Simulation summary

| crystal | case | method | remark | result |
|---|---|---|---|---|
| methylated amorphous SiO2 (a model of SiOCH), with 2.8 Si-CH3 and 1.4 OH per nm² | reaction Ru(PhEt)(Et-chd) → Ru(PhEt)* + Et-chd (Ru(PhEt)(Et-chd) = (1-ethyl-1,4-cyclohexadiene)(ethylbenzene)ruthenium) at a full inhibitor layer of bis(dimethylamino)dimethylsilane (bound by SiMe2(NMe2)2 + H* → SiC4H12N* + C2H7N; 0.7 per nm²), 1.45 nm² cell, gas at 10 Pa | transition-state theory on rev-vdW-DF2//r2SCAN+rVV10 | not checked against measurements; a spectator ligand has slipped on or left its metal; no saddle was found; one patch of a glass that a learned potential made; the products lie above the transition state; the slab may have a lower form; with estimated vibrations | log10 of the net rate per site in s⁻¹, ignoring competing reactions (150 °C) -39.4; log10 of the net rate per site in s⁻¹, ignoring competing reactions (250 °C) -31.9; log10 of the net rate per site in s⁻¹, ignoring competing reactions (350 °C) -26.7 |
| a-HfO$_2$ with an OH site density of 6.7 sites/nm² | reaction O-H* + MoO2Cl2 → O-MoO2Cl* + HCl at a full inhibitor layer of butylphosphonic acid (bound by BuPO3H2 + OH* → PC4H10O3* + H2O; 3.3 per nm²), 1.19 nm² slab cell, gas phase at 10 Pa | transition-state theory on ωB97M-V//r2SCAN+rVV10 | not checked against measurements; one patch of a glass that a learned potential made; with estimated vibrations | log10 of the net rate per site in s⁻¹, ignoring competing reactions (250 °C) -1.1; log10 of the net rate per site in s⁻¹, ignoring competing reactions (400 °C) -1.0; log10 of the net rate per site in s⁻¹, ignoring competing reactions (550 °C) -0.9 |
| bare Mo(110) | reaction MoO2Cl2 → MoO2Cl* + Cl* at a full inhibitor layer of CF3COOH (bound by CF3COOH → C2OF3* + O* + ½ H2; 3.9 per nm²), less one molecule per cell,, 1.54 nm² cell, gas at 10 Pa | transition-state theory on rev-vdW-DF2//r2SCAN+rVV10 | not checked against measurements; no saddle was found; the product can fall back, so it assumes a further step that takes 1 s; the products lie above the transition state; with estimated vibrations | log10 of the net rate per site in s⁻¹, ignoring competing reactions (250 °C) -5.1; log10 of the net rate per site in s⁻¹, ignoring competing reactions (400 °C) -4.9; log10 of the net rate per site in s⁻¹, ignoring competing reactions (550 °C) -6.5 |
| a-Al$_2$O$_3$ with an OH site density of 7.2 sites/nm² | reaction MoCl5 → MoCl4* + Cl* at a full inhibitor layer of CF3C2H4SH (bound by CF3C2H4SH + OH* → C3H4SF3* + H2O; 2.7 per nm²), 1.11 nm² slab cell, gas phase at 10 Pa | transition-state theory on HSE06-D3(BJ)//r2SCAN+rVV10 | not checked against measurements; a product has no bond to the surface, and might desorb; a surface atom is drawn up, over an unknown barrier; from a constrained structure, not a true saddle; one patch of a glass that a learned potential made; other bonds change too; the product can fall back, so it assumes a further step that takes 1 s; the slab has a lower form; with estimated vibrations | log10 of the net rate per site in s⁻¹, ignoring competing reactions (250 °C) -2.2; log10 of the net rate per site in s⁻¹, ignoring competing reactions (400 °C) -0.3; log10 of the net rate per site in s⁻¹, ignoring competing reactions (550 °C) -2.1 |
| β-Si3N4(0001) with 6.0 OH and 6.0 NH per nm² | reaction O-H* + MoO2Cl2 → O-MoO2Cl* + HCl at a full inhibitor layer of (dimethylamino)trimethylsilane (bound by SiMe3(NMe2) + H* → SiC3H9* + C2H7N; 2.0 per nm²), less one molecule per cell,, 1.50 nm² cell, gas at 10 Pa | transition-state theory on r2SCAN+rVV10 | not checked against measurements; the slab has a lower form; with estimated vibrations | log10 of the net rate per site in s⁻¹, ignoring competing reactions (250 °C) 0.8; log10 of the net rate per site in s⁻¹, ignoring competing reactions (400 °C) 0.6; log10 of the net rate per site in s⁻¹, ignoring competing reactions (550 °C) 0.5 |
| amorphous MoO3 with 4.1 OH per nm² (a model of molybdenum's native oxide) | reaction [C4H9S]* + MoCl5 → Cl* + [C4H9S]MoCl4 at a full inhibitor layer of butanethiol (bound by BuSH + OH* → C4H9S* + H2O; 4.1 per nm²), 1.46 nm² cell, gas at 10 Pa | transition-state theory on optB88-vdW//r2SCAN+rVV10 | not checked against measurements; a lower path may exist; from a constrained structure, not a true saddle; one patch of a glass that a learned potential made; with estimated vibrations | log10 of the net rate per site in s⁻¹, ignoring competing reactions (250 °C) -5.8; log10 of the net rate per site in s⁻¹, ignoring competing reactions (400 °C) -4.6; log10 of the net rate per site in s⁻¹, ignoring competing reactions (550 °C) -3.8 |
| a-Ta$_2$O$_5$ (4.7 OH/nm²) after the reaction O-H* + Ru(tmm)(CO)$_3$ → O-Ru(CO)$_3$(tmm·H)* | reaction Ru(CO)3(tmm·H)* + H2 → RuH(CO)3(tmm·H)* + H* (with that H on an atom that held the fragment, and then RuC7H8O3 leaves to the gas), 1.27 nm² slab cell, gas phase at 10 Pa | transition-state theory on ωB97M-V//r2SCAN+rVV10 | not checked against measurements; an upper limit; one patch of a glass that a learned potential made; the slab has a lower form | log10 of the net rate per site in s⁻¹, ignoring competing reactions (150 °C) -5.9; log10 of the net rate per site in s⁻¹, ignoring competing reactions (250 °C) -4.0; log10 of the net rate per site in s⁻¹, ignoring competing reactions (350 °C) -2.8; log10 of the net rate per site in s⁻¹, ignoring competing reactions (450 °C) -1.8 |
| hydroxylated m-ZrO$_2$(-111) with 4.5 × 10¹⁴ bridging OH/cm² | reaction EtOH → OEt* + H* (by O-H scission; EtOH = ethanol), 1.33 nm² slab cell, gas phase at 10 Pa | transition-state theory on ωB97M-V//r2SCAN+rVV10 | r2SCAN+rVV10 missed its lab check on sticking probabilities; a lower path may exist; includes a rearrangement of the surface; the product can fall back, so it assumes a further step that takes 1 s; with estimated vibrations | log10 of the net rate per site in s⁻¹, ignoring competing reactions (150 °C) -4.6; log10 of the net rate per site in s⁻¹, ignoring competing reactions (250 °C) -4.1; log10 of the net rate per site in s⁻¹, ignoring competing reactions (350 °C) -5.3; log10 of the net rate per site in s⁻¹, ignoring competing reactions (450 °C) -6.2 |
| clean (110) surface of tungsten | reaction [I]* + Hf(NMe2)4 → NMe2* + [I]Hf(NMe2)3 (Hf(NMe2)4 = tetrakis(dimethylamido)hafnium) at a full inhibitor layer of iodoethane (bound by EtI → C2H4* + I* + ½ H2; 2.7 per nm²), 1.48 nm² slab cell, gas phase at 10 Pa | transition-state theory on optB88-vdW//r2SCAN+rVV10 | not checked against measurements; an unconfirmed saddle; the separated products may be too high; with estimated vibrations | log10 of the net rate per site in s⁻¹, ignoring competing reactions (150 °C) -14.7; log10 of the net rate per site in s⁻¹, ignoring competing reactions (250 °C) -13.2; log10 of the net rate per site in s⁻¹, ignoring competing reactions (350 °C) -12.1 |
| Cu$_2$O(100) slab with 5.6 bridge-bonded OH per nm² (native Cu oxide model) | reaction HfCl4 → HfCl3* + Cl* at a full inhibitor layer of acetylacetone (enol) (bound by Hacac + OH* → C5H7O2* + H2O; 2.8 per nm²), 1.43 nm² slab cell, gas phase at 10 Pa | transition-state theory on r2SCAN+rVV10 | not checked against measurements; from a constrained structure, not a true saddle; in the adsorbed product the ligand only bridges to the surface; the product can fall back, so it assumes a further step that takes 1 s; the top may be a constrained point on the way into the layer; with estimated vibrations | log10 of the net rate per site in s⁻¹, ignoring competing reactions (150 °C) -0.7; log10 of the net rate per site in s⁻¹, ignoring competing reactions (250 °C) -2.4; log10 of the net rate per site in s⁻¹, ignoring competing reactions (350 °C) -4.0 |
| amorphous TiO2 with 4.1 OH per nm² | reaction [C4H11O3P]* + Ru(tmm)(CO)3 → [C4H11O3P]Ru(tmm)(CO)2* + CO (Ru(tmm)(CO)3 = tricarbonyl(trimethylenemethane)ruthenium) at a full inhibitor layer of butylphosphonic acid (bound by BuPO3H2 + OH* → PC4H10O3* + H2O; 3.4 per nm²), 1.46 nm² cell, gas at 10 Pa | transition-state theory on rev-vdW-DF2//r2SCAN+rVV10 | not checked against measurements; an unconfirmed saddle; one patch of a glass that a learned potential made; the separated products may be too high; with estimated vibrations | log10 of the net rate per site in s⁻¹, ignoring competing reactions (150 °C) -14.6; log10 of the net rate per site in s⁻¹, ignoring competing reactions (250 °C) -12.0; log10 of the net rate per site in s⁻¹, ignoring competing reactions (350 °C) -10.2 |
| bare (100) face of TiN | reaction [C2H5O]* + Ru(dmbd)(CO)3 → [C2H5O]Ru(dmbd)(CO)2* + CO (Ru(dmbd)(CO)3 = tricarbonyl(2,3-dimethylbutadiene)ruthenium) at a full inhibitor layer of ethanol (bound by EtOH → C2H5O* + ½ H2; 6.7 per nm²), less one molecule per cell,, 1.78 nm² slab cell, gas phase at 10 Pa | transition-state theory on rev-vdW-DF2//r2SCAN+rVV10 | not checked against measurements; a higher saddle may lie on the way; an unconfirmed saddle; its electronic state is in doubt; with estimated vibrations | log10 of the net rate per site in s⁻¹, ignoring competing reactions (150 °C) -31.9; log10 of the net rate per site in s⁻¹, ignoring competing reactions (250 °C) -26.5; log10 of the net rate per site in s⁻¹, ignoring competing reactions (350 °C) -22.8 |
| clean (0001) surface of ruthenium | reaction Hf(MeCp)2Me(OMe) → C14H19HfO* + H* (by C-H scission; Hf(MeCp)2Me(OMe) = methoxo(methyl)bis(methylcyclopentadienyl)hafnium) at a full inhibitor layer of butanethiol (bound by BuSH → C4H9S* + ½ H2; 5.7 per nm²), less one molecule per cell,, 1.57 nm² slab cell, gas phase at 10 Pa | transition-state theory on r2SCAN+rVV10 | not checked against measurements; an unconfirmed saddle; assumes that the H is carried off; with estimated vibrations | log10 of the net rate per site in s⁻¹, ignoring competing reactions (150 °C) -16.8; log10 of the net rate per site in s⁻¹, ignoring competing reactions (250 °C) -14.5; log10 of the net rate per site in s⁻¹, ignoring competing reactions (350 °C) -12.8 |
| amorphous Si$_2$N$_2$O surface model with NH$_2$, OH and NH groups at respective areal densities of 1.7, 3.4 and 3.4 nm⁻² | reaction O-H* + Hf(NEtMe)4 → O-Hf(NEtMe)3* + HNEtMe (Hf(NEtMe)4 = tetrakis(ethylmethylamido)hafnium), 1.18 nm² slab cell, gas phase at 10 Pa | transition-state theory on HSE06-D3(BJ)//r2SCAN+rVV10 | r2SCAN+rVV10 missed its lab check on sticking probabilities; an upper limit; crowded by its periodic images; its edge-sharing tetrahedra may be unusually reactive; no saddle was found; one patch of a glass that a learned potential made; the slab has a lower form | log10 of the net rate per site in s⁻¹, ignoring competing reactions (150 °C) 4.1; log10 of the net rate per site in s⁻¹, ignoring competing reactions (250 °C) 4.1; log10 of the net rate per site in s⁻¹, ignoring competing reactions (350 °C) 4.0; log10 of the net rate per site in s⁻¹, ignoring competing reactions (450 °C) 4.0 |
| wurtzite-structure (B4) CoO(0001) with 5.7 bridging OH per nm², standing in for the native oxide of cobalt | reaction MoCl5 → MoCl5* (between the inhibitors) at a full inhibitor layer of acetic acid (bound by AcOH + OH* → C2H3O2* + H2O; 5.7 per nm²), less one molecule per cell,, 1.40 nm² slab cell, gas phase at 10 Pa | transition-state theory on r2SCAN+rVV10 | not checked against measurements; from a constrained structure, not a true saddle; its electronic state is in doubt; the product can fall back, so it assumes a further step that takes 1 s; the top may be a constrained point on the way into the layer; with estimated vibrations | log10 of the net rate per site in s⁻¹, ignoring competing reactions (250 °C) 4.1; log10 of the net rate per site in s⁻¹, ignoring competing reactions (400 °C) 2.6; log10 of the net rate per site in s⁻¹, ignoring competing reactions (550 °C) -0.3 |
| clean (0001) surface of cobalt | reaction Ta(NMe2)5 → Ta(NMe2)4* + NMe2* (Ta(NMe2)5 = pentakis(dimethylamido)tantalum), 0.84 nm² slab cell, gas phase at 10 Pa | transition-state theory on rev-vdW-DF2//r2SCAN+rVV10 | this method missed its lab check on sticking probabilities; crowded by its periodic images; the product can fall back, so it assumes a further step that takes 1 s; with estimated vibrations | log10 of the net rate per site in s⁻¹, ignoring competing reactions (150 °C) -3.7; log10 of the net rate per site in s⁻¹, ignoring competing reactions (250 °C) -6.1; log10 of the net rate per site in s⁻¹, ignoring competing reactions (350 °C) -7.8; log10 of the net rate per site in s⁻¹, ignoring competing reactions (450 °C) -8.9 |